Calculated properties

Hf2AlSi2 in Immm by RPA@r²SCAN → formation energy -0.6 eV per atom